{"compound": "rutile HfO2", "method": "GGA-PBE", "relative total energy (P21/c phase taken as zero) [meV/atom]": 23.78}